Simulation summary

O2 on the Al/Cu-terminated η2-CuAl(001) surface, with a the longest and b the shortest cell axis
functional: detailed balance with unit sticking on RPBE//rev-vdW-DF2
remark: the same calculation in rev-vdW-DF2 missed its lab check on binding energies; some starts fell apart, so it may be short-lived
log10 of the desorption rate constant in s⁻¹ (200 °C): -13.1
log10 of the desorption rate constant in s⁻¹ (300 °C): -8.0
log10 of the desorption rate constant in s⁻¹ (400 °C): -4.5

amorphous Ga-Zn oxide (Ga:Zn = 5:1), O atom (bonded to 3 Ga at 1.91 to 2.07 Å), defect-free, quenched sample 6
functional: HSE06 on r2SCAN geometries
remark: such values missed their lab check; a learned potential made the glass
quadrupole coupling C_Q of ¹⁷O: 4.88 MHz

P63mc 4H-SiC with 2.78% O occupancy of the Si sublattice (1.3×10²¹ cm⁻³), periodic array of neutral dopants, site beside 4 C (hexagonal), at the undoped r2SCAN lattice, site symmetry m, no spin-orbit coupling
functional: r²SCAN
remark: not checked against measurements; another form is close in energy, and other methods may prefer it
shift on doping of the fourth-lowest level into which the valence band edge splits (minority spin): 0.187 eV
spectral weight of the fourth-lowest level into which the valence band edge splits (minority spin): 35 %

Cl-decorated O vacancy near the Al2O3 interface on the As-terminated In0.5Ga0.5As(001) surface, 1.0 Å into the amorphous Al2O3 from interface 1, the upper As-terminated (001) face of In0.5Ga0.5As against Al2O3
functional: HSE
remark: one site in one model; one charge is only metastable; the glass itself may hold the carrier; this method missed its lab check
transition level above valence band of In0.5Ga0.5As (+1/0): 0.88 eV

H3PO4-mediated In–O bond scission in the In2O3 model cluster In(OH)2(H2O)-OIn(OH)2(H2O) in water, 3 further explicit waters, etchant at 1 mol/L, a path on which the metal first binds the new group
functional: ωB97M-V/SMD//B3LYP-D4
remark: this method missed its lab check; the change with temperature is unreliable; the metal has fewer neighbors than in many solids, so may react far more easily than its film; the metal may hold too few waters; ωB97M-V's barriers on metals are below measured ones; forms with a further bridge, which can be much lower, were left out
Gibbs energy barrier at 80 °C (largest rise from the reactants or any minimum reached first): 46.6 kJ/mol
log10 of the Eyring rate per bond in s⁻¹ (80 °C, 1 mol/L of etchant): 6.0
Gibbs energy barrier at 160 °C (largest rise from the reactants or any minimum reached first): 47.4 kJ/mol
log10 of the Eyring rate per bond in s⁻¹ (160 °C, 1 mol/L of etchant): 7.2

amorphous Si2N2O terminated with 1.7 NH2, 3.4 OH and 3.4 NH per nm², surface O atom (bonded to Si, and to Al of the adsorbate; accepting an H bond from N; 0.4 Å below the adsorbate-free surface's top heavy atom) beside intact adsorbed AlCl3, coverage 0.85 per nm²
functional: r2SCAN+rVV10
remark: one small patch, and a learned potential made the glass; the surface is metastable, as it has a lower form; a bond of the surface opens
bond length O-Si: 1.60 Å
bond length O-Al (to the adsorbate): 1.76 Å
hydrogen-bond length from H to its acceptor (accepted from N): 1.80 Å

clean C54-TiSi2(001), C atom (bonded to 2 F and 2 C; one of 4 alike) of intact adsorbed octafluorocyclobutane, coverage 0.64 per nm²
functional: PBEsol ΔSCF on r2SCAN+rVV10 geometries
remark: its lab check passed, but had no case like this; the thin slab distorts; the surface is metastable, as it has a lower form; at best metastable, as a reacted form is lower
core-level C 1s binding energy (from the Fermi level, calibrated to one measured line): 290.55 eV

aqueous reaction in which water splits the Si-O bond of the Ti-silicate cluster Si(OH)3-OTi(OH)3, 3 further explicit waters, in pure water, associative path
functional: ωB97M-V/SMD//B3LYP-D4
remark: this method missed its lab check; includes the metal's uptake of water; the metal may hold too few waters; forms with a further bridge, which can be much lower, were left out
Gibbs energy of the reactant complex relative to the separated reactants (25 °C): -9.6 kJ/mol
Gibbs energy of the first transition state relative to the separated reactants (Si-O forms and H transfer, 25 °C): 52.0 kJ/mol
Gibbs energy of the intermediate relative to the separated reactants (adduct, 25 °C): 38.4 kJ/mol
Gibbs energy of the second transition state relative to the separated reactants (Si-O breaks, 25 °C): 52.4 kJ/mol
Gibbs energy of the product complex relative to the separated reactants (25 °C): 15.8 kJ/mol

clean Mo(110) surface, surface Mo atom (bonded to 10 Mo, and to I of the adsorbate; level with the adsorbate-free surface's top heavy atom; one of 9 alike) beside reacted SiI4 (split into Si (on Mo) and 4 × I (on Mo)), coverage 0.89 per nm²
functional: r2SCAN+rVV10
remark: other products may be lower
shortest bond length Mo-Mo: 2.65 Å
longest bond length Mo-Mo: 3.16 Å
bond length Mo-I (to the adsorbate): 2.82 Å

interstitial O in amorphous In-Ga-Zn oxide (In:Ga:Zn = 1:2:1)
functional: HSE06 (relaxed in HSE06)
remark: a learned potential made the glass; not checked against measurements; it may sooner change its charge at most sites; a lower hop is often missed
standard deviation over sites of the lowest single-hop barrier (charge 0, the O-O bond passes to another pair of O): 0.26 eV

hydroxylated MgO(111) with 1.1 of its 13.1 bridging OH groups per nm² replaced by F, reaction OH(surface) + HF(g) → F(surface) + H2O(g), 0.92 nm² cell
functional: HSE06//r2SCAN+rVV10
remark: not checked against measurements
mean reaction energy (from zero up to this coverage): -0.97 eV

the reaction CH3C(O)O* → CH2C(O)O* + H* on Pt(111)
functional: harmonic transition-state theory on RPBE//rev-vdW-DF2
log10 of the forward rate constant in s⁻¹ (200 °C): -6.3
log10 of the forward rate constant in s⁻¹ (300 °C): -3.1
log10 of the forward rate constant in s⁻¹ (400 °C): -0.8
log10 of the backward rate constant in s⁻¹ (300 °C, per site at unit coverages): 5.9

4H-carborundum, (Al_Si–V_Si) defect complex, on the hexagonal site of Si and the quasi-cubic site of Si, net spin 3 μB at charge -2 and 2 μB at charge -3
functional: HISS
remark: the spin is unsure; the pair isn't bound at some charges; this method missed its lab check
transition level above valence band (-2/-3): 3.06 eV
transition level below conduction band (-2/-3): 0.62 eV

amorphous InGaO_x (In/Ga = 1/5), O atom (bonded to 3 Ga; 2.82 Å from the defect) at an O vacancy (charge +2; the missing O was bonded to 3 Ga; nearest metals Ga at 2.0 Å, Ga at 2.0 Å, Ga at 2.3 Å, Ga at 2.8 Å and Ga at 3.0 Å)
functional: r²SCAN
remark: not checked against measurements; a learned potential made the glass; without the cell's charged background, about 0.2 eV higher per unit of positive charge; with the core hole its sign may differ
initial-state O 1s binding-energy shift (relative to its element's mean in the defect-free film): 0.22 eV
initial-state O 1s binding-energy shift (relative to the same atom without the defect): 0.43 eV

cubic Y2O3 (space group Ia-3), F on O's site next to F on O's site, charge +1, spin 1/2, about C1 symmetry, nucleus: Y with 4 O at 2.19 to 2.30 Å and 2 F at 2.32 to 2.42 Å, with the most spin
functional: HSE
remark: this charge is never the stable one
net spin on the atom (in its Voronoi cell): 0.147 electrons
net s spin on the atom (in its PAW sphere): 0.010 electrons
net p spin on the atom (in its PAW sphere): 0.032 electrons
net d spin on the atom (in its PAW sphere): 0.064 electrons
net f spin on the atom (in its PAW sphere): 0.004 electrons

amorphous mixed oxide of indium, gallium and zinc in the atomic proportions 3:1:1, O atom (bonded to 3 In and 1 Ga; 3.40 Å from the defect) at interstitial H (charge -1; as a hydroxyl; nearest metals Ga at 2.5 Å, In at 2.7 Å, Ga at 2.7 Å, In at 2.9 Å and Ga at 3.1 Å)
functional: LAK on r2SCAN geometries
remark: such values missed their lab check; a learned potential made the glass; it may ionize in a larger cell; metals trap two of the electrons, and in HSE06 such forms are almost never as stable as charge +1; includes a lasting rearrangement of the glass
quadrupole coupling C_Q of ¹⁷O: 2.00 MHz

dissociative electron ionisation of an isolated ZnCl(OAc) molecule giving neutral Zn(OAc), Cl⁺ and 2 outgoing electrons
functional: CCSD(T)//ωB97X-D3(BJ)
remark: not checked against measurements
thermochemical threshold energy at 0 K: 17.41 eV

amorphous mixed oxide of indium, gallium and zinc in the atomic proportions 1:1:2, O atom (bonded to 1 In, 1 Ga and 2 Zn; 2.68 Å from the defect) at an O vacancy (charge +2; the missing O was bonded to 1 In, 1 Ga and 1 Zn; nearest metals In at 2.2 Å, Ga at 2.3 Å, Zn at 2.4 Å, Zn at 3.2 Å and Zn at 3.3 Å)
functional: LAK on r2SCAN geometries
remark: such values missed their lab check; a learned potential made the glass
quadrupole coupling C_Q of ¹⁷O: -2.38 MHz

wurtzite AlN (space group P63mc), S on N's site next to Zr on Al's site, charge 0, spin 1, about C3v symmetry, nucleus: S with 3 Al at 2.19 Å and 1 Zr at 2.43 Å, part of the defect, 2.43 Å from the atom with the most spin
functional: DD-PBE0 on HSE06 geometries
quadrupole coupling eQVzz/h of ³³S: 3.65 MHz
net spin on the atom (in its Voronoi cell): 0.141 electrons

Al on Si's site near the interface of nitrided SiO2 on the polar faces of 4H-SiC, 5.8 Å into the 4H-SiC from interface 1, the Si face, (0001), of 4H-SiC against nitrided SiO2
functional: TASK
remark: one site in one model; the same calculation in HSE06 missed its lab check
transition level above valence band of 4H-SiC (0/-1): 0.28 eV

m-zirconium oxide, (Ca_Zr–Cl_O) defect complex, charge 0, spin 1/2, on the O site with 3 Zr at a mean 2.09 Å, about C1 symmetry, nucleus: Ca with 6 O at 2.17 to 2.44 Å and 1 Cl at 2.59 Å, part of the defect, 2.31 Å from the atom with the most spin
functional: HSE
remark: this charge is never the stable one
quadrupole coupling eQVzz/h of ⁴³Ca: -2.08 MHz
field-gradient asymmetry η: 0.61
net spin on the atom (in its Voronoi cell): -0.002 electrons
net s spin on the atom (in its PAW sphere): -0.001 electrons
net d spin on the atom (in its PAW sphere): -0.001 electrons

the gas-phase abstraction Ir(Me-amd)(CO)2 + NH2 → Ir(CH3NC(CH2)NCH3)(CO)2 + NH3, Me-amd: N,N'-dimethylacetamidinate
functional: PW6B95-D3(BJ)//ωB97X-D3(BJ)
remark: the same calculation in ωB97M-V missed its lab check on activation energies
activation enthalpy at 298 K (from separated reactants, doublet path): 19.5 kJ/mol

reaction Ni(CH2CHCH2)2* → Ni(CH2CHCH2)(CH2CHCH)* + H* on Ni-terminated δ-Ni2Si(100) (axes b < a < c) precovered with 5.7 Cl per nm², 1.05 nm² cell
functional: harmonic transition-state theory on rev-vdW-DF2
remark: this method missed its lab check on clean surfaces' barriers; may be too fast, as any rise to the separated fragments isn't counted
log10 of the forward rate constant in s⁻¹ (200 °C): 3.2
log10 of the forward rate constant in s⁻¹ (300 °C): 4.9
log10 of the forward rate constant in s⁻¹ (400 °C): 6.1
log10 of the reaction probability per collision from the gas (300 °C, if the layer doesn't block it): -0.2

aqueous [TiCl4(H2O)2]⁻ ion, octahedral, doublet
functional: ωB97M-V/SMD//B3LYP-D4 with no outer waters
intrinsic atomic orbital charge on Ti: 1.10 e
mean intrinsic atomic orbital charge per Cl ligand: -0.60 e
mean intrinsic atomic orbital charge per water ligand: 0.16 e
intrinsic atomic orbital charge on the most positive H: 0.431 e
spin population on Ti: 0.96

β-trisilicon tetranitride, Rh_Si, charge +1, no free-carrier scattering, 1e20 defects/cm³, averaged over directions
functional: HSE06 (partly with r2SCAN force constants) + T-matrix and Boltzmann transport
remark: the same calculation in r2SCAN missed its lab check on dopants that give free carriers; the defect's scattering is probably a little low; may not be converged in the phonon mesh; this method makes the pure crystal's conductivity far too high
added thermal resistivity at 300 K: 11 m K/kW

α-cristobalite SiO2 (101) with silanol number α_OH = 4.9 nm⁻² (single silanols), Cl atom (in ClHO2V; bonded to V) of the adsorbed product of the step O-VOCl2* + H2O → O-VOCl(OH)* + HCl (earlier: VOCl3 binds at O-H and loses Cl as HCl), coverage 0.61 per nm²
functional: HSE06 ΔSCF on r2SCAN+rVV10 geometries
remark: its lab check passed, but had no case like this; the product may have lower forms
core-level Cl 2p3/2 binding energy (from the vacuum level of the adsorbate-free surface, calibrated to one measured line): 205.18 eV

ligand-exchange pathway from SiHCl3 + SiH4 to SiH2Cl2 + SiH3Cl in the gas phase
functional: CCSD(T)//ωB97X-D3(BJ)
remark: not checked against measurements
activation enthalpy at 298 K (from separated reactants, singlet path): 198.7 kJ/mol

the transition state for diffusion of O into the Ru(10-11) surface, 1.5 O atoms/nm², between its most stable site on the surface and that up to 2.15 Å deep
functional: rev-vdW-DF2
largest displacement of a host atom: 0.80 Å
strain energy of the host lattice: 2.17 eV

reaction Mo((CH3)3CN)2(N(CH3)2)2* + H* → Mo((CH3)3CN)2(N(CH3)2)* + HN(CH3)2* on Si-terminated Mo3Si(110)
functional: r2SCAN+rVV10//rev-vdW-DF2
remark: this method puts whole depositions too far uphill
reaction energy (each species adsorbed separately): -0.92 eV

NbSi2 (space group P6222), Ir migration by the vacancy mechanism, on Nb's site, paired with a vacancy of Nb
functional: optB86b-vdW on r2SCAN geometries
remark: not checked against measurements
solute-vacancy binding energy (positive if they attract): 0.41 eV

A-type lanthanum(III) oxide, C_La, net spin 1 μB at charge +2 and 0 μB at charge +1
functional: r2SCAN + one-dimensional multiphonon theory with HSE06 coupling
remark: the same atoms are lower as another defect; the host also self-traps holes; from an extrapolated curve; such values missed their lab check badly, and real capture can be far faster
direct multiphonon capture cross-section at 300 K (hole capture at charge +1): 7.9e-21 cm²

gas-phase reaction WOF4(NCMe) → WOF4 + MeCN, NCMe: acetonitrile
functional: a collision-limit estimate on ωB97M-V//PBE0-D3(BJ)
remark: not checked against measurements
log10 of an upper bound on the high-pressure rate constant in s⁻¹ (200 °C): 9.1
log10 of an upper bound on the high-pressure rate constant in s⁻¹ (300 °C): 10.5
log10 of an upper bound on the high-pressure rate constant in s⁻¹ (400 °C): 11.5